Computed values

Compound & Symmetry & Case & Theory & Remark & Result \\
\hline
rutile TiO$_2$ & P4$_2$/mnm & Os atom occupying a Ti lattice site (Os$_{Ti}$), charge +2, spin 1, about C2h symmetry, nucleus: Ti with 6 O at 1.90 to 2.10 Å, 3.65 Å from the atom with the most spin, mean of 2 alike & r2SCAN on HSE06 geometries & - & Voronoi atomic spin population ρ 0.013 electrons \\
amorphous In-Ga-Zn oxide (In:Ga:Zn = 1:2:1) & - & O atom (bonded to 2 Ga and 1 Zn; 2.79 Å from the defect) at an O vacancy holding one H (charge -1; as H on metal; the missing O was bonded to 1 In and 2 Ga; nearest metals Ga at 1.7 Å, Ga at 2.1 Å, Ga at 2.5 Å, In at 3.2 Å and In at 3.4 Å) & DFT-r2SCAN & such values missed their lab check; a learned potential made the glass; metals trap two of the electrons, and in HSE06 such forms are almost never as stable as charge +1; includes a lasting rearrangement of the glass & ¹⁷O quadrupole coupling constant (C_Q) 5.53 MHz; asymmetry parameter η of the electric field gradient tensor 0.57 \\
4H-SiC & P63mc & Mg on Si's site next to vanadium (V, which isn't a vacancy) on Si's site, 4H polytype, charge +1, spin 1, on the hexagonal site of Si and the quasi-cubic site of Si, about Cs symmetry, nucleus: Si with 4 C at 1.84 to 1.88 Å, 1.84 Å from the atom with the most spin, mean of 2 alike & r2SCAN on HSE06 geometries & the isotropic part lacks core polarization & ²⁹Si isotropic hyperfine coupling constant 12.9 MHz; ²⁹Si anisotropic hyperfine parameter b (with A∥ = a + 2b) 0.35 MHz \\
V_Al defect in the interface region of Al$_2$O$_3$ on Al$_{0.25}$Ga$_{0.75}$N(0001) & - & 6.0 Å into the Al0.25Ga0.75N from interface 1, the Ga face, (0001), of Al0.25Ga0.75N against Al2O3, at a site bonded to 4 N & DFT-HSE06 & one site in one model & total spin magnetisation in charge state -2 1 μ_B; smallest N-N interatomic distance across the vacant site (charge state -2) 3.41 Å; Hirshfeld spin population of the most spin-polarized atom, N, charge state -2 0.74 μ_B \\
a-InGaZnO$_4$ (cooling rate 3 K/ps) & - & O atom (bonded to 1 In and 2 Ga; 3.52 Å from the defect) at an O vacancy with one H 3.6 Å away (charge -1; as H on metal; the missing O was bonded to 2 In and 1 Zn; the metals nearest to the vacant site are Zn at 1.4 Å, Ga at 1.5 Å, In at 2.4 Å, Zn at 2.9 Å and Zn at 3.5 Å) & DFT-r2SCAN & such values missed their lab check; a learned potential made the glass; metals trap two of the electrons, and in HSE06 such forms are almost never as stable as charge +1 & ¹⁷O quadrupole coupling constant (C_Q) 5.83 MHz; asymmetry parameter η of the electric field gradient tensor 0.58 \\
AlH$_2$(acac)* on Al-terminated Ni$_2$Al$_3$(10$\bar{1}$1) & - & acac: acetylacetonate & detailed balance with unit sticking on RPBE//rev-vdW-DF2 & the same calculation in rev-vdW-DF2 missed its lab check on binding energies; a bond is so stretched that an adsorbate may be little more than its pieces & log₁₀ of the desorption rate coefficient in s⁻¹ at 200 °C 4.1; log₁₀ of the desorption rate coefficient in s⁻¹ at 300 °C 6.8; log₁₀ of the desorption rate coefficient in s⁻¹ at 400 °C 8.8 \\
bare hexagonal La$_2$O$_3$(0001) surface & - & C atom (bonded to 3 F and C; one of 2 alike) of intact adsorbed hexafluoroacetylacetone (enol), coverage 0.83 per nm² & HSE06 ΔSCF on r2SCAN+rVV10 geometries & not checked against measurements; a little less sure, as it converged slowly & C 1s core-level shift relative to C bonded to 3 F and C in gas-phase Hhfac, averaged over 2 such atoms -2.19 eV \\
α-quartz SiO2(0001) with 9.7 geminal silanols per nm² & - & N atom (in C4H12N, which has no bond to the surface; bonded to 2 H and 2 C; donating 2 H bonds to O) of reacted HNEt2 (turned into C4H12N (with H from the slab, with no bond to the surface)), coverage 0.70 per nm² & HSE06 ΔSCF on r2SCAN+rVV10 geometries & not checked against measurements; other products may be lower & core-level N 1s binding-energy shift (relative to N bonded to H and 2 C in gaseous HNEt2) 2.32 eV \\
vitreous TiSi$_2$O$_6$ & - & reaction Si-O + H2O → Si-OH + H-O of one molecule with one Si-O bond, at one 1.61 Å bond picked as typical, with the attacked Si bonded to 4 O, and the leaving O to 2 Si at an angle of 155° to the bond & transition-state theory on r2SCAN+rVV10 & not checked against measurements; a learned potential made the glass; other bonds change too; the search is unsure in glasses with a metal; includes the molecule's move from another atom, where it may react more easily; no tunnelling or back reaction & common logarithm of the rate constant in s⁻¹ at T = 400 °C, given a molecule neighboring the bond -0.3; common logarithm of the rate constant in s⁻¹ at T = 900 °C, given a molecule neighboring the bond 5.0 \\
aqueous-phase reaction Si(CH$_2$CH$_2$CF$_3$)(OH)$_2$-OSiH$_3$ + H$_3$PO$_4$ breaking the Si-O bond (cluster model of a low-k film or silane monolayer) & - & 3 further explicit waters, etchant at 1 mol/L, associative path & LC-ωPBE-D3(BJ)/SMD//B3LYP-D4 & this method missed its lab check & relative Gibbs energy of the pre-reactive complex (25 °C, separated reactants as zero) 18.0 kJ/mol; Gibbs free energy of the first transition state (Si-O bond formation and 2 H transfers) relative to the separated reactants at 25 °C 76.3 kJ/mol; Gibbs free energy of the intermediate (adduct) relative to the separated reactants at 25 °C 67.5 kJ/mol; product-complex free energy at 25 °C, referenced to the free reactants 24.6 kJ/mol \\
diamond-cubic Ge & Fd-3m & Bi on Ge's site next to S on Ge's site, at the measured lattice, charge 0, spin 1/2, about Cs symmetry, nucleus: Ge with 3 Ge at 2.44 to 2.47 Å and 1 S at 2.67 Å, with the most spin & DD-PBE0 on HSE06 geometries & this charge is never the stable one; sensitive to the k-mesh; the isotropic part lacks core polarization & isotropic hyperfine coupling A$_{iso}$ of the ⁷³Ge nucleus -194 MHz; anisotropic ⁷³Ge hyperfine coupling constant b (A∥ = a + 2b) -13.2 MHz \\
a single Fe adatom on Pd(100) & - & - & DFT-PBEsol & - & minimum adatom–Pd distance in the ground-state adsorption geometry 2.39 Å; adsorption height at the most stable site, measured from the clean surface's topmost atom 1.35 Å; Bader charge in the most favourable adsorption site 0.61 e; absolute value of the Hirshfeld-projected spin moment on the adatom, most stable site 3.54 μ_B \\
the gas-phase protolysis Ti(CH3)Cl3 + CH3OH → Ti(CH3O)Cl3 + CH4 & - & - & r2SCAN-D4//ωB97X-D3(BJ) & the same calculation in ωB97M-V missed its lab check on activation energies & enthalpy barrier at 298 K with respect to the free reactants on the singlet potential energy surface 11.4 kJ/mol \\
one CO molecule on freestanding h-BN monolayer with a 13-atom hole formed by removing the three rings about one B, its 9 dangling-bond rim atoms each capped by one H & - & - & r2SCAN+rVV10 & r2SCAN+rVV10 missed its lab check on the few such cases measured & E(physisorbed system) − E(clean surface) − E(free adsorbate) -0.150 eV \\
formation of [Zr(C$_6$H$_5$O)(OH)$_3$(H$_2$O)$_2$] and H$_2$O from [Zr(OH)$_4$(H$_2$O)$_2$] and C$_6$H$_6$O in aqueous solution & - & ligand, in any protonation state: phenolate & ωB97M-V/SMD//B3LYP-D4 with no outer waters & not checked against measurements, and ωB97M-V/SMD's mean absolute error on binding constants is 9.3 log units & base-10 logarithm of the equilibrium constant at 25 °C 2.0; standard Gibbs free energy of reaction at 25 °C -11.1 kJ/mol \\
gas-phase dissociative ionization e⁻ + AlMe2(OtBu) → AlMe2 + OtBu⁺ (rearranged) + 2 e⁻ & - & - & CCSD(T)//ωB97X-D3(BJ) & not checked against measurements & thermodynamic threshold (T = 0 K) 11.12 eV \\
product complex (PC) for the ligand exchange VCl$_4$(g) + Al(C$_2$H$_5$)$_3$(g) → V(C$_2$H$_5$)Cl$_3$(g) + Al(C$_2$H$_5$)$_2$Cl(g) & - & doublet & PBE0-D3(BJ)//ωB97X-D3(BJ) & not checked against measurements & H − H(separated reactants) at 298 K -153.3 kJ/mol \\
adsorbed layer of Ni atoms on Al-terminated NiAl(100) & - & 1.0 nm² cell & rev-vdW-DF2 & the program warned about an electronic state & work function at a coverage of 4.0 per nm² 4.77 eV; mean atoms-in-molecules (Bader) net charge per adsorbate at 4.0 per square nanometre -1.36 e; work function at a coverage of 6.0 per nm² 4.87 eV; mean atoms-in-molecules (Bader) net charge per adsorbate at 6.0 per square nanometre -1.29 e; work function at a coverage of 8.0 per nm² 4.90 eV; mean atoms-in-molecules (Bader) net charge per adsorbate at 8.0 per square nanometre -1.17 e \\
CuInP$_2$S$_6$-type monolayer of AgAlP$_2$S$_6$ & - & in a form with no polar shift, on its own relaxed lattice & DFT (LDA) & not checked against measurements; it has no polar well & ΔE relative to the polar state 0.0 meV per 10-atom cell \\
2H-WS$_2$ (P63/mmc) with a substitutional Sb_S density of 7.7×10²⁰ cm⁻³ (2.08% of the S sublattice) & - & bulk layered crystal, periodic array of neutral dopants, at the undoped r2SCAN+rVV10 lattice, no spin-orbit coupling & HSE06 on r2SCAN+rVV10 geometries & not checked against measurements & Fermi level position below the VBM in a rigid-band model of the undoped host with the same number of holes 0.454 eV; rigid-band density of states at the Fermi level of the undoped host at the same hole concentration 2.9e+21 per eV per cm³ \\
amorphous In-Zn-O with In:Zn = 1:5 & - & O atom (bonded to 4 Zn; 3.44 Å from the defect) at interstitial H (charge -1; as a hydroxyl; nearest metals Zn at 2.4 Å, Zn at 2.5 Å, Zn at 2.7 Å, Zn at 2.8 Å and Zn at 2.8 Å) & DFT-r2SCAN & such values missed their lab check; a learned potential made the glass; it may ionize in a larger cell; metals trap two of the electrons, and in HSE06 such forms are almost never as stable as charge +1 & ¹⁷O quadrupole coupling constant (C_Q) -1.41 MHz; asymmetry parameter η of the electric field gradient tensor 0.65 \\
Si(SiH$_3$)(OH)$_2$-H + OH⁻ + N(CH$_3$)$_4$⁺ (aq), Si-H bond cleavage (Si cluster) & - & 3 further explicit waters, etchant at 1 mol/L, its parts already together, associative path & ωB97M-V/C-PCM//B3LYP-D4 & this method missed its lab check; the change with temperature is unreliable & log10(k$_{Eyring}$/s⁻¹) per bond at 80 °C with 1 mol/L pre-associated etchant 6.3 \\
Ni substituting for Ti at the (131) twin boundary in C54 TiSi2 & - & 1.37 solute atoms per nm², with a the shortest axis and c the longest & PBEsol + Landauer transport & the same calculation in r2SCAN missed its lab check on pure metals' clean boundaries; may not be converged & solute contribution to the specific grain boundary resistance 0.19 fΩ m²; Sharvin-corrected specific resistance 2.11 fΩ m²; average probability of electron reflection 56.7 %; Landauer conductance per unit area 0.2694 ×10¹⁵ S/m² \\
amorphous In-Zn-O with In:Zn = 2:1 & - & In atom (neighbours O at 2.09, 2.11, 2.11, 2.16 and 2.36 Å; H at 1.98 Å; nearest metal Zn at 3.31 Å; 1.95 Å from the defect) at an O vacancy holding one H (charge +1; as H on metal; the missing O was bonded to 3 In and 1 Zn; nearest metals In at 1.9 Å, In at 2.3 Å, In at 2.3 Å, Zn at 2.7 Å and In at 3.3 Å) & DFT-r2SCAN & not checked against measurements; a learned potential made the glass; without the cell's charged background, about 0.2 eV higher per unit of positive charge; with the core hole its sign may differ & In 1s binding energy shift without final-state effects, relative to the In average in the defect-free film -0.27 eV; In 1s binding energy shift in the initial-state approximation, relative to the same atom without the defect 0.30 eV \\
α-Al$_2$O$_3$ & - & Pd atom occupying an Al lattice site (Pd$_{Al}$), charge 0, spin 1/2, about C1 symmetry, nucleus: Pd with 6 O at 1.98 to 2.14 Å, part of the defect and with the most spin & DFT-HSE06 & transition-metal guests' couplings missed their lab check; the orbital term is left out, and may be large & dipolar ¹⁰⁵Pd hyperfine coupling constant T (A∥ = A$_{iso}$ + 2T) -39.6 MHz \\
decomposition of surface-bound MoCl$_5$ to surface-bound MoCl$_4$ and Cl on Mo(321) with 10.8 coadsorbed H atoms per nm² & - & 1.11 nm² cell & optB88-vdW//rev-vdW-DF2 & the same calculation in rev-vdW-DF2 missed its lab check on clean surfaces' barriers; it may split as it lands; the saddle has no imaginary mode on a rigid slab; the layer rearranges into a higher form than its reference, and a lower one may exist; further bonds break past the saddle & activation energy (E$_a$) relative to the adsorbed reactant state 0.27 eV \\
surface reaction Si$_2$Cl$_6$* → SiCl$_2$SiCl$_3$* + Cl* over CoSi(100) (Co/Si termination) at an acac coverage of 2.6 per nm² & - & 1.56 nm² cell, acac: acetylacetonate & rev-vdW-DF2 & this method missed its lab check on clean surfaces' barriers; getting through the layer probably has a higher barrier & activation energy (E$_a$) relative to the adsorbed reactant state 0.81 eV; E$_{TS}$ relative to the gas-phase reactant 0.28 eV \\
tetragonal (P42/nmc) ZrO$_2$:Ca with Ca at a cation-site fraction of 6.25% and compensating V_O at an O-site fraction of 3.12% & - & clamped to the polar phase's (111) plane at +2% biaxial strain, in its own lowest orientation, one quasi-random Zr30Ca2O62 cell & DFT-PBEsol & the same calculation in r2SCAN+rVV10 missed its lab check; the tetragonal cell is distorted, and is tetragonal only on average & energy relative to the monoclinic film -37.9 meV per formula unit \\
gas-phase ion-pair formation e⁻ + Zr(NMe2)3(OSiH3) → Zr(NMe2)3⁺ + SiH3O⁻ + e⁻ & - & - & PBE0-D3(BJ)//ωB97X-D3(BJ) & not checked against measurements & thermodynamic threshold (T = 0 K) 7.76 eV \\
rutile SnO$_2$ & P4$_2$/mnm & Os atom occupying a Sn lattice site (Os$_{Sn}$), charge +3, spin 1/2, about D2h symmetry, nucleus: O with 1 Os at 1.89 Å and 2 Sn at 2.18 to 2.23 Å, 1.89 Å from the atom with the most spin, mean of 4 alike & r2SCAN on HSE06 geometries & in a test radical the isotropic part was over 25% off the all-electron value & isotropic hyperfine parameter a for ¹⁷O -9.28 MHz; anisotropic ¹⁷O hyperfine coupling constant b (A∥ = a + 2b) -8.83 MHz \\
H$_2$O$_2$ on an initially clean (111) surface of Cu$_2$O & - & coverage 0.81 per nm², reacted: split into 2 × OH (on Cu), 1 O-O bond opened & r2SCAN+rVV10 & other products may be lower & reactive chemisorption energy, gas-phase reference (negative = exothermic) -3.52 eV \\
hexagonal GaN & - & F-Mg pair (F$_{N}$–Mg$_{Ga}$), in its lowest form at each charge & DFT-r2SCAN & not checked against measurements & relaxation volume at charge -1, Fermi level at the top of the valence band 7.1 Å^3; relaxation volume in charge state -1 with the Fermi level at the conduction band minimum 1.4 Å^3; gradient of formation energy against tensile biaxial strain, (001) plane, charge -1, p-type limit (E$_F$ at VBM) -34 meV/%; dE_f/dε for uniaxial stress ∥ [100] (ε > 0 in tension, q = -1, E$_F$ = E$_{VBM}$, min. over orientations) -53 meV/%; formation energy change per unit tensile strain under [100] uniaxial stress, highest value over orientations, q = -1, E$_F$ at the valence band maximum 48 meV/% \\